crystal; symmetry; system; functional; remark; formation energy E_f [eV]
Sn4Cu3Au4Pd; C2/m; neutral tin-on-copper antisite defect (site 1 of 3), 36-atom simulation cell, with respect to the elemental phases; LDA; doubtful; 0.65